MACE-MPA-0 (machine-learned potential) gives NbMo (space group #65) (-3% biaxial strain parallel to (001), zero out-of-plane strain) a lowest optical-branch frequency at the BZ center (negative for an imaginary mode) of 190.5 1/cm.

PBE+D3(BJ) predicts that GaBNP (space group #187) has a lowest optical-branch frequency at the BZ center (negative for an imaginary mode) of 39.51 1/cm.

Tersoff (force field) predicts that Ge7Si (space group #25) (+3% biaxial strain parallel to (100), zero out-of-plane strain) has a lowest optical-branch frequency at the BZ center (negative for an imaginary mode) of 108.7 1/cm.

SevenNet-l3i5 (machine-learned potential) predicts that Pb2NbTiO6 (space group #160) has a lowest optical-branch frequency at the BZ center (negative for an imaginary mode) of -31.11 1/cm.

DFT (LDA) predicts that Sn2GeSi (space group P-4m2) (at 4.5 GPa) has a lowest optical-branch frequency at the BZ center (negative for an imaginary mode) of 52.49 1/cm.

SevenNet-l3i5 (machine-learned potential) gives Pb3ZrO5 (space group #140) a lowest optical-branch frequency at the BZ center (negative for an imaginary mode) of -135.8 1/cm.

DFT (LDA) gives BaSrO2 (space group #166) ([0001], [11-20] shear strain component = +1.5%) a lowest optical-branch frequency at the BZ center (negative for an imaginary mode) of 80.27 1/cm.

DFT (PBE) gives NbV (space group #65) (+2.4% biaxial strain parallel to (010), zero out-of-plane strain) a lowest optical-branch frequency at the BZ center (negative for an imaginary mode) of 139.9 1/cm.

DFT (PBE) predicts that VTiSi2 (space group #47) has a lowest optical-branch frequency at the BZ center (negative for an imaginary mode) of 59.69 1/cm.

DFT (PBE) predicts that FeCoPtNi (space group #47) has a lowest optical-branch frequency at the BZ center (negative for an imaginary mode) of 126.4 1/cm.

PET-OMAD-S (machine-learned potential) predicts that CuAu-ordered InGaSb2 (space group #115) has a lowest optical-branch frequency at the BZ center (negative for an imaginary mode) of 44.16 1/cm.

PET-OMat-S (machine-learned potential) gives Y2InN3 (space group #164) a lowest optical-branch frequency at the BZ center (negative for an imaginary mode) of 93.78 1/cm.

DFT (PBEsol) gives GaAl2Sb3 (space group #156) a lowest optical-branch frequency at the BZ center (negative for an imaginary mode) of 42.36 1/cm.

GFN1-xTB (tight binding) gives SiGe (space group #160) ((0001) plane strained biaxially by +2.4%) a lowest optical-branch frequency at the BZ center (negative for an imaginary mode) of 76.35 1/cm.

MACE-MPA-0 (machine-learned potential) gives HfTiN (space group #65) a lowest optical-branch frequency at the BZ center (negative for an imaginary mode) of 63.16 1/cm.

MACE-MPA-0 (machine-learned potential) predicts that FeNiGe2O6 (space group #148) (remark: not the ground state) has a lowest optical-branch frequency at the BZ center (negative for an imaginary mode) of 146.1 1/cm.

DFT (PBEsol) gives LuYO3 (space group P3m1) a lowest optical-branch frequency at the BZ center (negative for an imaginary mode) of 120.6 1/cm.

DFT (PBEsol) predicts that FeAsCl (space group Pmn21) (at 7.5 GPa) has a lowest optical-branch frequency at the BZ center (negative for an imaginary mode) of 149.0 1/cm.

DFT (PBEsol) predicts that TaMoN2 (space group #164) has a lowest optical-branch frequency at the BZ center (negative for an imaginary mode) of 171.3 1/cm.

DFT (PBE) gives a two-dimensional structure of germanium selenide (GeSe) a lowest optical-branch frequency at the BZ center (negative for an imaginary mode) of 73.90 1/cm.

PET-OMat-S+D3(BJ) (machine-learned potential) gives GaAlBi2 (space group #115) (uniaxial [001] strain of +2%, laterally clamped) a lowest optical-branch frequency at the BZ center (negative for an imaginary mode) of 34.65 1/cm.

MACE-MPA-0+D3(BJ) (machine-learned potential) gives Zr2S3Se (space group #156) a lowest optical-branch frequency at the BZ center (negative for an imaginary mode) of 20.37 1/cm.

DFT (PBEsol) predicts that Pb2SeTe (space group #156) has a lowest optical-branch frequency at the BZ center (negative for an imaginary mode) of 28.33 1/cm.

DFT (PBEsol) gives CsAgO (space group #63) (fixed CsAuO cell) a lowest optical-branch frequency at the BZ center (negative for an imaginary mode) of -25.82 1/cm and a relative permittivity εr (electronic contribution, averaged over directions) of 3.599.